compound  system  method  remark  thermodynamic threshold energy at 0 K [eV]
the gas-phase ion-pair formation e⁻ + CFBr2I → CBr2I⁺ + F⁻ + e⁻  -  r2SCAN-D4//ωB97X-D3(BJ)  not checked against measurements  8.62
I⁻ production by DEA to gas-phase TiI3 with TiI2 as the neutral fragment  -  CCSD(T)//ωB97X-D3(BJ)  not checked against measurements; some of this molecule's thresholds have a large triples correction  -0.01
formation of the loosely bound complex InF2(C2H4)⁻ and a free F atom by DEA to InF3(C2H4) in the gas phase  -  CCSD(T)//ωB97X-D3(BJ)  not checked against measurements  1.69
GeOI⁺ (rearranged) + I + 2e⁻ channel in the electron ionization of gas-phase GeOI2  -  PBE0-D3(BJ)//ωB97X-D3(BJ)  not checked against measurements  10.34
the gas-phase ion-pair formation e⁻ + SiOF(OH) → SiO(OH)⁺ + F⁻ + e⁻  -  B2GP-PLYP-D3(BJ)//ωB97X-D3(BJ)  not checked against measurements  11.99
the gas-phase dissociative ionization e⁻ + SiCl3(OAc) → SiCl2(OAc) + Cl⁺ + 2 e⁻  -  B2GP-PLYP-D3(BJ)//ωB97X-D3(BJ)  not checked against measurements  17.58
gas-phase ion-pair formation e⁻ + nBuNH2 → nBu⁺ (rearranged) + NH2⁻ + e⁻  parent molecule: butylamine  CCSD(T)//ωB97X-D3(BJ)  not checked against measurements  10.00
dissociative electron capture by TeO(OH)2 in the gas phase giving TeO(OH) + OH⁻  -  CCSD(T)//ωB97X-D3(BJ)  not checked against measurements  1.49
gas-phase dissociative electron attachment e⁻ + MoCp2(OMe)2 → MoCp2(OMe) + OCH3⁻  -  PBE0-D3(BJ)//ωB97X-D3(BJ)  not checked against measurements  0.82
the gas-phase dissociative electron attachment e⁻ + C2F5 → CF3CF⁻ + F  parent molecule: pentafluoroethyl radical  PBE0-D3(BJ)//ωB97X-D3(BJ)  not checked against measurements  3.07
gas-phase ion-pair dissociation e⁻ + ZnCl(NH2) → Zn(NH2)⁺ + Cl⁻ + e⁻  -  r2SCAN-D4//ωB97X-D3(BJ)  not checked against measurements  9.13
electron-attachment-induced fragmentation of vapor-phase ZrCl(NH2)2 into Zr(NH2)2⁻ and neutral Cl  -  B2GP-PLYP-D3(BJ)//ωB97X-D3(BJ)  not checked against measurements; spin-contaminated  5.05